Calculated properties

Within r2SCAN, an O atom (bonded to 1 Ga and 2 Zn; 2.84 Å from the defect) at an O vacancy (charge 0; the missing O was bonded to 2 In, 1 Ga and 1 Zn; nearest metals In at 1.8 Å, Zn at 1.9 Å, Ga at 2.2 Å, In at 2.7 Å and Zn at 3.2 Å) in amorphous InGaZnO$_4$ (a-InGaZnO$_4$) (remark: not checked against measurements; a learned potential made the glass; with the core hole its sign may differ) is found to have an O 1s binding energy shift in the initial-state approximation, relative to the O mean in the pristine film of -0.16 eV and an initial-state O 1s core-level binding energy shift relative to the same atom in the defect-free structure of 0.13 eV. H$_2$ adsorbed on the Mo(111) surface was studied in optB88-vdW//rev-vdW-DF2 (remark: the same calculation in rev-vdW-DF2 missed its lab check), where its adsorption energy E$_{ads}$ (negative = bound) equals -0.19 eV. Within rev-vdW-DF2//r2SCAN+rVV10, the reaction Mg(CO)* + CO(g) → Mg(CO)2* at a top Mg atom (originally bonded to 5 Cl) on MgCl2(10-14) (1.56 nm² cell) (remark: not checked against measurements; a state may be metastable) is found to have a reaction energy of the ligand uptake step of 0.36 eV. an adlayer of atomic Br on Si-terminated HfSi(210) (axes b < c < a) (1.07 nm² cell) was studied in RPBE//rev-vdW-DF2 (remark: not checked against measurements; at best metastable in rev-vdW-DF2; may be far too high, as forms that rebuild the surface were set aside), where its adsorbate formation energy averaged over the layer, 11.2 nm⁻², with the chemical potential set by Br$_2$(g) equals -0.65 eV. Sodium substituting for indium in bixbyite diindium trioxide (Ia$\bar{3}$, cubic) (charge 0, on the In site with 6 O at 2.13 to 2.23 Å, atom: O with 1 O at 1.51 Å, 1 Na at 2.22 Å and 2 In at 2.29 to 2.32 Å, 2.2 Å from the defect) was studied in r2SCAN ΔSCF (remark: such values missed their lab check), where its E$_B$(O 1s) − E$_B$(O 1s, perfect crystal) equals 1.86 eV, its initial-state contribution to the O 1s core-level shift relative to the perfect crystal equals 1.63 eV and its final-state term of the O 1s CLS (referenced to the defect-free bulk) equals 0.23 eV. Within r2SCAN-D4//PBE0-D3(BJ), the gas-phase reaction PMe2Cl → PMe2 + Cl is found to have a bond strength as the dissociation enthalpy at T = 298 K of 348.1 kJ mol⁻¹. Within r2SCAN, the tin-hydrogen pair ($\mathrm{Sn_{Ga}}$–$\mathrm{H_{i}}$) in zinc-blende gallium monoarsenide (charge 0, C3v symmetry, local vibrational mode: the highest of 2, mainly a stretch of Sn-H) is found to have a fraction of the mode's kinetic energy localized on the defect's H atom of 0.99 and an angular deviation from ⟨111⟩ of the motion of the hydrogen atom in the defect of 0 degrees. A W atom (bonded to 5 Cl, and to O of the surface) of intact adsorbed WCl5 on p(2×2)-O/Ir(111) (0.25 ML, fcc hollow) (at a coverage of 0.98/nm²) was studied in r2SCAN ΔSCF on r2SCAN+rVV10 geometries (remark: not checked against measurements; a bond of the surface opens; less sure for a transition metal in a compound), where its W 4f7/2 CLS relative to W coordinated to 6 F in an isolated WF$_6$ molecule, with the pre-adsorption surface work function added equals -6.92 eV, its initial-state contribution to ΔCEBE(W 4f7/2) w.r.t. W bonded to 6 F in an isolated WF$_6$ molecule, with the work function φ of the adsorbate-free slab added equals -2.30 eV and its screening contribution to the W 4f7/2 binding energy shift with respect to W bound to 6 F in gaseous WF$_6$, with the work function of the adsorbate-free surface added equals -4.62 eV. Within HSE06 on r2SCAN geometries, an O atom (bonded to 3 In; 3.95 Å from the defect) at interstitial H (charge -1; as H on metal; nearest metals Zn at 1.6 Å, Zn at 1.7 Å, In at 3.0 Å, Zn at 3.3 Å and In at 3.4 Å) in amorphous In-Zn oxide (In:Zn = 2:1) (remark: such values missed their lab check; a learned potential made the glass; usually not the lowest form at this charge) is found to have a ¹⁷O QCC (C_Q) of 4.02 MHz. Within rev-vdW-DF2//r2SCAN+rVV10, the reaction AsH3(g) → AsH2* + H* (dissociative adsorption) at two neighbouring rebonded atoms at a step's foot (bare Si and bare Si) on rebonded SB steps on clean Si(001)-(2×1) (surface cell area 4.73 nm²) (remark: not checked against measurements; a structure isn't fully relaxed; its electronic state is in doubt; the steps were kept buckled, though a level form with spins is lower in some methods) is found to have a reaction energy ΔE, separated reactants → product of -2.37 eV. Within PBE0-D3(BJ)//ωB97X-D3(BJ), gas-phase negative ion formation via e⁻ + SiH$_2$FCl → SiH$_2$Cl + F⁻ (remark: not checked against measurements) is found to have a 0 K thermochemical threshold energy of 3.10 eV. the reaction 33/2 Mo(s) + MoCp(CO)2(NO)(g) → 7 Mo2C(s) + Mo2N(s) + 3/2 MoO2(s) + 5/2 H2(g) was studied in optB88-vdW//rev-vdW-DF2 (remark: this method missed its lab check, putting depositions too far uphill), where its electronic energy of reaction equals -10.86 eV, its reaction Gibbs energy at 200 °C with all gaseous species at partial pressures of 1 bar equals -11.73 eV, its reaction Gibbs energy at 300 °C with all gaseous species at partial pressures of 1 bar equals -11.75 eV and its reaction Gibbs energy at 400 °C with all gaseous species at partial pressures of 1 bar equals -11.79 eV. Mg adatom on free-standing 1H-WSe$_2$ monolayer with a WSe_3 vacancy cut from the upper face, one W removed with three of its Se neighbours was studied in RPBE on r2SCAN+rVV10 geometries (remark: not checked against measurements; leaving the opening costs more), where its ΔE‡ for downward passage through the sheet, relative to the landing site on the upper face equals 0.38 eV and its through-sheet diffusion barrier from below, starting at the landing site equals 0.02 eV. Within HSE06, an O vacancy with added F near the interface of orthorhombic Hf0.5Zr0.5O2(100) on amorphous SiO2 (within orthorhombic-phase Hf$_{0.5}$Zr$_{0.5}$O$_2$ at a distance of 0.7 Å from interface 1) (remark: one site in one model; this method missed its lab check) is found to have a Fermi contact coupling of 91Zr at the atom carrying the most spin, charge state 0 of 106.3 MHz. Within PBEsol + Boltzmann transport, 9R Li (R-3m) is found to have an a-axis phonon-limited resistivity at 673 K of 23.8 uOhm cm, a phonon-limited electrical resistivity along c at 673 K of 22.6 uOhm cm and an average electrical resistivity over crystal directions at 673 K, phonon scattering only of 23.4 uOhm cm. Within a collision-limit estimate on ωB97M-V//PBE0-D3(BJ), the gas-phase reaction AsMe2(iBu) → AsMe2 + iBu (remark: not checked against measurements) is found to have a log10 of an upper bound on the high-pressure rate constant in s⁻¹ at 200 °C of -9.0, a log10 of an upper bound on the high-pressure rate constant in s⁻¹ at 300 °C of -3.9 and a log10 of an upper bound on the high-pressure rate constant in s⁻¹ at 400 °C of -0.4. The reaction Si-F + H2 → Si-H + HF of one molecule with one Si-F bond in fluorosilicate glass (SiOF) with 7% F (modelled as Si36F8O68) (at one 1.58 Å bond picked as typical, with the attacked Si bonded to F at 1.58, O at 1.60, O at 1.61 and O at 1.61 Å, and the leaving F to 1 Si) was studied in PBE0-D3(BJ) on r2SCAN+rVV10 geometries (remark: barely checked against measurements; the glass is a bond-switching model; probably about 0.2 eV too low, to judge by coupled cluster on molecules), where its relative TS energy ΔE$_{TS}$ (w.r.t. the gas-phase reactant and guest-free glass) equals 2.55 eV and its activation energy relative to the molecule's lowest-energy state next to the bond equals 2.67 eV. an O vacancy with added F near the interface of amorphous Al2O3 on amorphous In3GaZn2O8 (1.3 Å into the amorphous Al2O3 from interface 1) was studied in r2SCAN (remark: one site in one model; shallow levels aren't counted), where its thermodynamically stable charge state for all Fermi levels in the gap of amorphous In$_3$GaZn$_2$O$_8$ equals 1 e. the Σ9 (111)/(-1-15)[1-10] asymmetric tilt grain boundary in bcc W was studied in PBEsol (remark: not checked against measurements), where its work of separation equals 5.25 J m-2. gaseous GaC2H9N2 in the saturated vapor over solid Ga2(C2H7N2)2H4 (C2H7N2 has SMILES CN(C)[NH-]) (molecular crystal, space group Cc, 2 formula units per primitive cell) was studied in r2SCAN+rVV10//rev-vdW-DF2 (remark: the same calculation in rev-vdW-DF2 missed its lab check on differences between like compounds; melting and decomposition are ignored), where its equilibrium mole fraction at the temperature corresponding to a vapor pressure of 1 mmHg equals 1.4e-07. the transfer of one fluorine atom from adsorbed Al(N(CH$_3$)$_2$)F$_2$ to the Al/Ni-terminated NiAl(110) surface leaving adsorbed Al(N(CH$_3$)$_2$)F was studied in rev-vdW-DF2, where its d$_{TS}$(Al-F), breaking bond equals 2.59 Å, its TS imaginary mode frequency with a frozen slab (absolute value) equals 89 1/cm, its net charge on the adsorbate at the saddle point (Bader partitioning) equals -0.60 e and its ZPE correction to E$_a$,fwd equals -0.03 eV. Within HSE06 ΔSCF on r2SCAN+rVV10 geometries, an F atom (bonded to Al of the surface) of reacted SiF4 (split into F3Si (on Al and N) and F (on Al)) on pristine AlN (10$\bar{1}$0) facet (at a coverage of 1.08/nm²) (remark: not checked against measurements; other products may be lower) is found to have a F 1s CLS vs. Si-bonded F in gas-phase SiF$_4$ of -4.69 eV. Within PBEsol, Ca/Si co-substituted AlN in the layered hexagonal phase, kept flat, with cation-site fractions of 12.5% and 12.5%, respectively (fully relaxed Al$_{36}$Ca$_6$Si$_6$N$_{48}$ supercell, one special quasi-random structure) (remark: not checked against measurements) is found to have an energy relative to the wurtzite-type (B4) structure of 225.6 meV per formula unit. Fe (Im-3m) (in tension along [100], other stresses relaxed) was studied in PBEsol (remark: this method missed its lab check; functionals differ widely for this metal), where its tensile σ$_{ideal}$ (first true-stress peak) equals 16.9 GPa and its ideal strength to Young's modulus ratio equals 0.081. Within r2SCAN+rVV10, a free-standing (001) film of 6 cation layers cut from tetragonal (P42/nmc) Hf0.5Zr0.5O2 (indexed on a 3.6 × 3.6 × 5.2 Å cell, Hf and Zr in alternate planes, with 2 × (O replaced by 2 F) on each face per 26 Å² cell) (remark: not checked against measurements; the film left that phase as it relaxed, and what it became depends on the search; the k-mesh can miss a band edge) is found to have an ionisation energy I (mean of top and bottom faces) of 8.61 eV, an electron affinity χ (two-surface average) of 3.85 eV and a computed energy band gap (counting any surface states) of 4.8 eV. Within binary-encounter-Bethe (BEB) theory on Hartree-Fock orbitals with an ωB97M-V threshold, gaseous YI2 (name: yttrium diiodide) (remark: not checked against measurements; Hartree-Fock's electronic state may differ from DFT's) is found to have a total electron-impact ionization cross section at 50 eV of 15.7 Å², a total electron-impact ionization cross section at 70 eV of 15.2 Å², a total electron-impact ionization cross section at 100 eV of 13.8 Å², a total electron-impact ionization cross section at 200 eV of 9.98 Å², a total electron-impact ionization cross section at 500 eV of 5.47 Å² and a total electron-impact ionization cross section at 1000 eV of 3.23 Å². Within PBE0-D3(BJ)//ωB97X-D3(BJ), the gas-phase dissociation RuH2F2 → RuHF2 + H (remark: not checked against measurements) is found to have a bond dissociation energy D_0 of 2.32 eV. Within scalar-relativistic Hartree-Fock, an isolated neutral Ne–Xe atom pair (b = 0 trajectory on the lowest electronic state found, as a function of relative translational energy) (remark: the same calculation in r2SCAN missed its lab check on noble gases' repulsion below 80 eV) is found to have a distance of closest approach at 1 eV of 2.411 Å, a distance of closest approach at 3 eV of 2.072 Å, a distance of closest approach at 10 eV of 1.676 Å, a distance of closest approach at 30 eV of 1.307 Å, a distance of closest approach at 100 eV of 0.995 Å and a distance of closest approach at 300 eV of 0.757 Å. Within one-shot HSE06 on r2SCAN+rVV10 orbitals and geometries, a substrate-free HfO$_2$ film 2 cation layers thick, cut parallel to the (100) plane of the antipolar Pbca crystal (clean slab, indexed to a 10.0 × 5.2 × 5.0 Å bulk cell) (remark: this method missed its lab check; the k-mesh can miss a band edge) is found to have a depth of the bulk valence band maximum below the average of the two surface vacuum levels of 8.30 eV. outward diffusion of N at the Ru(10-10) surface (1.4 N atoms/nm², from its most stable site 2.15 to 4.3 Å deep to that up to 2.15 Å deep) was studied in rev-vdW-DF2, where its overall activation barrier E$_a$ (not ZPE-corrected) equals 1.28 eV, its zero-point energy (ZPE) contribution to the activation barrier equals 0 eV and its attempt frequency ν$_0$ (T = 300 °C) equals 5.9e+12 s⁻¹. wurtzite AlN co-doped with Li (2.08% of cation sites) and Ti (4.17% of cation sites) (fully relaxed Al$_{45}$Ti$_2$LiN$_{48}$ supercell, one special quasi-random structure) was studied in r2SCAN+rVV10, where its calculated density equals 3.290 g/cm^3, its effective polar phonon frequency perpendicular to the c axis equals 665 1/cm and its effective polar optical phonon frequency parallel to the c axis equals 600 1/cm. N on O's site in amorphous In-Ga-Zn oxide (In:Ga:Zn = 10:1:1) (charge -1, as a nitride ion, with N bonded to Ga at 1.88 Å, Ga at 1.89 Å, Zn at 1.91 Å, Ga at 2.06 Å) was studied in r2SCAN (remark: a learned potential made the glass), where its harmonic frequency of the defect's highest localized mode with the host clamped equals 745 1/cm and its q$_{Bader}$ of that N equals -1.60 e.